First-principles data

When PdGeS₃ (C2/m) is calculated with hybrid DFT (HSE06), the calculated direct band gap is 2.53 eV.